First-principles data

a-InGaZnO (In:Ga:Zn = 1:3:6), O atom (bonded to 1 In, 1 Ga and 2 Zn; 3.31 Å from the defect) at an O vacancy holding one H (charge +1; as H on metal; the missing O was bonded to 4 Zn; nearest metals Zn at 1.8 Å, Zn at 2.1 Å, Zn at 2.7 Å, Zn at 2.8 Å and Ga at 3.5 Å); r2SCAN (remark: such values missed their lab check; a learned potential made the glass); ¹⁷O quadrupolar coupling constant C_Q -3.63 MHz; ηQ 0.52
Si₀.₅Ge₀.₅(100): OH on each dimer Si, H on each dimer Ge, on alternate sides of the row, etch step (*GeH)(*Si)2Si(OH) + H2O(g) → (*GeH)(*Si)Si(OH)2 + *SiH (H2O breaking the Si-Si back bond), at a site where one Si atom starts bonded to O at 1.66, Si at 2.35, Si at 2.37, Ge at 2.47 Å, 1.22 nm² cell; transition-state theory on rev-vdW-DF2//r²SCAN+rVV10 (remark: r2SCAN+rVV10 missed its lab check on barriers; one random arrangement of the alloy); lg(r/s⁻¹) per free surface site at 25 °C, starting from the gas at a pressure of 1 Torr -15.5; lg(r/s⁻¹) per free surface site at 250 °C, starting from the gas at a pressure of 1 Torr -8.1; lg(r/s⁻¹) per free surface site at 600 °C, starting from the gas at a pressure of 1 Torr -4.1; log10 of the rate constant (s⁻¹) from the adsorbed state at 25 °C -14.5; log10 of the rate constant (s⁻¹) from the adsorbed state at 250 °C -3.2; log10 of the rate constant (s⁻¹) from the adsorbed state at 600 °C 2.7
gas-phase abstraction Cu(P(CH3)3)Cp + NH2 → Cu(P(CH2)(CH3)2)Cp + NH3; PBE0-D3(BJ)//ωB97X-D3(BJ) (remark: the same calculation in ωB97M-V missed its lab check on activation energies); 298 K activation enthalpy for the doublet channel measured from the separated-reactant asymptote -29.2 kJ mol⁻¹
monoclinic hafnium dioxide (space group #14), interstitial Cu adjacent to a Sr-on-Hf substitution, charge 0, spin 1/2, about C1 symmetry, nucleus: Hf with 7 O at 2.04 to 2.29 Å, 3.77 Å from the atom with the most spin; HSE06; integrated spin magnetization in the atom's Voronoi volume 0.003 electrons; atomic d spin population ρd (PAW sphere) 0.003 electrons
aqueous-phase Si-O bond-breaking reaction between the HF₂⁻ anion and Si(OH)F₂-OH, 3 further explicit waters, etchant at 1 mol/L, associative path; PBE0-D3(BJ)/SMD//B3LYP-D4 (remark: this method missed its lab check); Gibbs free energy of TS3 (Si-O bond cleavage) relative to the separated reactants at 25 °C 24.2 kJ mol⁻¹; Gibbs energy ΔG of the post-reactive complex relative to the reactants at infinite separation (25 °C) -16.9 kJ mol⁻¹
alpha-Ga2O3 (space group R-3c), K on Ga's site; HSE06 (remark: the host's gap may be too narrow); charge-state transition level (1+/0) referenced to the VBM 1.10 eV; charge-state transition level (1+/0) under the CBM 3.54 eV; charge-state transition level (0/1-) referenced to the VBM 1.50 eV; charge-state transition level (0/1-) under the CBM 3.14 eV; charge-state transition level (1-/2-) referenced to the VBM 1.96 eV; charge-state transition level (1-/2-) under the CBM 2.68 eV
amorphous In-Ga oxide (In:Ga = 1:2), O atom (bonded to 2 In and 1 Ga; 3.13 Å from the defect) at interstitial H (charge -1; as H on metal; nearest metals In at 1.9 Å, In at 2.0 Å, Ga at 3.2 Å, Ga at 3.2 Å and In at 3.5 Å); r2SCAN (remark: not checked against measurements; a learned potential made the glass; usually not the lowest form at this charge; includes a lasting rearrangement of the glass; without the cell's charged background, about 0.2 eV higher per unit of positive charge; with the core hole its sign may differ); initial-state O 1s core-level binding energy shift relative to the O average in the defect-free film -0.01 eV; ΔEB(O 1s, initial state) with respect to the same site in the defect-free cell 0.04 eV
MgZn₃Se₄ (space group #215), Pt-on-Mg substitution, an ordered alloy; r2SCAN (remark: this charge state isn't settled); Pt–Se nearest-neighbour bond length for charge +2 2.46 Å; displacement of Pt from the lattice site in charge state +2 0.02 Å; Pt–Se nearest-neighbour bond length for charge +1 2.50 Å; displacement of Pt from the lattice site in charge state +1 0.00 Å
vacancy of Mo beside O on Te's site in free-standing monolayer 2H-MoTe2; HSE06 (remark: such sites, shapes and spins missed their lab check); total magnetic moment (spin only) in charge state +1 1 Bohr magnetons; d(O–Mo) to the nearest neighbour at q = +1 1.92 Å; O Bader charge, charge state +1 -1.02 e; d(O–Mo) to the nearest neighbour at q = 0 1.91 Å; O Bader charge, charge state 0 -1.02 e; d(O–Mo) to the nearest neighbour at q = -1 1.90 Å
gallium monoarsenide (GaAs) (space group #216), ordered alloy formed by replacing 1 out of every 8 Ga atoms with Mn, neutral Ga7MnAs8 cell of symmetry F-43m, in shear on (111) along [11-2], other stresses relaxed; PBEsol; true shear stress τ at γ = 21% 3.83 GPa; true shear stress τ at γ = 24.5% 4.08 GPa; true shear stress τ at γ = 28% 4.14 GPa; true shear stress τ at γ = 28.9% 4.12 GPa; true shear stress τ at γ = 29.8% 3.96 GPa; true shear stress τ at γ = 31.5% 3.27 GPa
adsorbate-free Ir(111), band of the antisymmetric Pt-C stretch of CH3 bonded to Pt (2 modes per cell) at the reacting site after the step Pt(MeCp)Me3 → C9H15Pt* + H* (Pt(MeCp)Me3 dissociates at a C-H bond of the ring's methyl), 1.0 nm² cell; PBEsol (remark: such values missed their lab check in r2SCAN+rVV10; the product may have lower forms); ω_harm (intensity-weighted mean) 551 cm-1
adsorbate-free Cu(111), reaction WCl4* → WCl3* + Cl* (further dissociation; following WCl5 → WCl4* + Cl*; the grafted W is bonded to seven Cu of the surface), 0.88 nm² cell; rev-vdW-DF2//r²SCAN+rVV10 (remark: not checked against measurements); E_rxn 0.20 eV
H_i in a melt-quenched a-InGaZnO₄ model, dT/dt = -3 K/ps during the quench, mean over samples; DD-PBE0 + transition-state theory with r²SCAN prefactors (remark: a learned potential made the glass; the activation energy is too high, to judge by measurements); log10 of the defect diffusion coefficient in cm²/s at 100 °C, with the Fermi level at the CBM and trapping at charge -1 -17.6; log10 of the defect diffusion coefficient in cm²/s at 200 °C, with the Fermi level at the CBM and trapping at charge -1 -14.2
amorphous SiOₓ with x = 1.75 (modelled as Si40O70), reaction Si-Si + HCl → Si-Cl + H-Si of one molecule with one Si-Si bond, at one 2.35 Å bond picked for a low transition state, with the attacked Si bonded to 3 O and 1 Si, and the leaving Si to 3 O and 1 Si at angles of 102°, 103° and 132° to the bond, before the molecule comes; r²SCAN+rVV10 (remark: the glass is a bond-switching model); net atomic charge on the attacked Si (Bader) 2.55 e; leaving Si Bader charge 2.36 e
amorphous In-Zn oxide (In:Zn = 1:2), O atom (bonded to 2 In and 2 Zn at 1.96 to 2.15 Å), defect-free, quenched sample 4; r²SCAN with semicore states (remark: such values missed their lab check; a learned potential made the glass); ¹⁷O quadrupolar coupling constant C_Q -2.02 MHz
TaN(100) (cubic, clean, distorted), C atom (bonded to H and 2 C; one of 4 alike) of intact adsorbed benzotriazole, coverage 0.65 per nm²; PBEsol ΔSCF on r²SCAN+rVV10 geometries (remark: its lab check passed, but had no case like this; the thin slab distorts; the surface is metastable, as it has a lower form; the slab is probably too thin, so it may be 0.4 eV off); C 1s core-level binding energy relative to EF (calibrated against one experimental peak) 284.88 eV
acid hydrolysis of the Si–Ge bond in the SiGe cluster model SiH(GeH₃)(OH)-GeH₃ by aqueous H₃O⁺, 3 further explicit waters, etchant at 1 mol/L, direct path with no adduct; ωB97M-V/SMD//B3LYP-D4 (remark: this method missed its lab check; probably too high, as the hydronium must stay beside the bond); electronic energy of the reactant complex relative to the isolated reactants -37.3 kJ mol⁻¹; electronic energy of the first transition state relative to the separated reactants (Si-O forms, Si-Ge breaks and H transfer) 63.7 kJ/mol; Eel(INT, bond broken, new group on the center) − Eel(separated reactants) 54.7 kJ mol⁻¹; electronic energy ΔE of the second TS (transfer of 2 H) measured from the separated reactants 61.9 kJ mol⁻¹; ΔE_elec of the product complex vs. separated reactants -99.9 kJ mol⁻¹
gas-phase dissociative electron attachment e⁻ + MgCp(CF3) → Mg(CF3) + Cp⁻; ωB97M-V//ωB97X-D3(BJ) (remark: not checked against measurements); thermodynamic energy threshold E_thr at 0 K 1.88 eV
phosphosilicate glass with one P to eight Si (modelled as Si32P4O74), reaction P-O + CH3OH → P-OCH3 + H-O of one molecule with one P-O bond, at one 1.56 Å bond picked as typical, with the attacked P bonded to 4 O, and the leaving O to 1 P and 1 Si at an angle of 124° to the bond, in the product; r²SCAN+rVV10 (remark: the glass is a bond-switching model; the search may have missed a lower form); net atomic charge on the attacked P (Bader) 3.77 e; leaving O Bader charge -1.54 e; Bader effective charge of the O atom originating from the molecule -1.36 e; transferred-H Bader charge 0.70 e
MgO (space group Fm-3m), recoiling O atom, bonded to 6 Mg, 184-atom cell at 0 K, kicked along [0.63 1 -0.58], 40° from pointing at a bonded neighbour, on a line that passes 0.9 Å from the Mg atom 3.5 Å ahead, one trajectory after a recoil of 81 eV; r2SCAN (remark: not checked against measurements); total formation energy of the relaxed residual defects 10.10 eV
reaction Rh(CH2CHCHCH2)(Cp)* → Rh(cyclo[CCHCHCHCH])(CH2CHCHCH2)* + H* on Rh(100); harmonic transition-state theory on r²SCAN+rVV10//rev-vdW-DF2 (remark: the same calculation in rev-vdW-DF2 missed its lab check on barriers; an adsorbate's ring lies on the surface, and has nearly left its metal; it probably has a faster way to split); log10 of the rate constant of the forward reaction in s⁻¹ at 200 °C 9.1; log10 of the rate constant of the forward reaction in s⁻¹ at 300 °C 9.8; log10 of the rate constant of the forward reaction in s⁻¹ at 400 °C 10.2; base-10 logarithm of the per-site reverse rate constant in s⁻¹ at 300 °C and unit coverages 2.8
Ti2AlC (space group P63/mmc), Mg migration by the vacancy mechanism, on Al's site, paired with a vacancy of Al; PBEsol on r²SCAN geometries (remark: not checked against measurements); impurity–vacancy binding energy (positive if attractive) 0.02 eV
hafnium zirconate (HfZrO₄) (space group #7), Y-on-Zr substitution adjacent to a W-on-Hf substitution, an ordered alloy, in its lowest form at each charge; HSE06 (remark: not checked against measurements); relaxation volume (charge state -1, electron reservoir at the VBM) 4.0 Å^3; defect relaxation volume in charge state -1 at EF = E_CBM 2.3 Å^3
lead monotelluride (PbTe) (space group #225), brittle cleavage parallel to the (111) crystallographic plane, cut between atomic planes 1.89 Å apart, with Te outermost on one side and Pb on the other; r2SCAN; largest local moment μ_max for a cleavage gap opened by 3.6 Å without relaxation 0.16 Bohr magnetons